First-principles data

HSEsol predicts that a F-for-O substitution paired with an Y-for-Hf substitution in monoclinic hafnium oxide [P2_1/c, No. 14] (most favourable atomic arrangement for each defect charge) (remark: the supercell may bias an open shell's anisotropy; not checked against measurements) has a P_min (q = +1, E_F at VBM), lowest principal value of the elastic dipole tensor P_ij (P > 0 for expansion) of 3.4 eV, an elastic dipole P_mid (intermediate eigenvalue, positive for outward expansion of the crystal), charge +1, E_F = VBM of 9.1 eV and a largest elastic dipole eigenvalue at charge +1, Fermi energy at the valence-band maximum (positive if the lattice expands) of 9.8 eV. r²SCAN on r²SCAN+rVV10 geometries gives an N atom (bonded to 2 C and Mg; accepting an H bond from O; one of 4 alike) of intact adsorbed bis(N,N'-diisopropylacetamidinato)magnesium on silanol-terminated SiO2 (α-cristobalite, (101) face) with 4.9 single ≡Si–OH sites per nm² (adsorbed at an areal density of 0.61/nm²) (remark: at best metastable, as a reacted form is lower) a ground-state Bader charge of N of -1.39 e, a Bader charge on core-ionised N, counting the hole's positive charge of -1.25 e, a Bader electrons gained by the adsorbate upon core-hole creation (overestimates the charge transfer) of 0.11 and a highest minus lowest initial-state N 1s core-level shift (CLS) among like atoms of 0.11 eV.